* WRuO4 (Cmmm), (100) surface, 13.5 Å film: PBE (remark: doubtful: it includes the strain energy of another functional's geometry) specific surface energy 1.2 J/m^2
* hafnium titanium nitride (HfTiN) (Cmmm), (010) face, 14.9 Å film: PBEsol DOS near EF (about ±0.2 eV) 0.758 states/eV per atom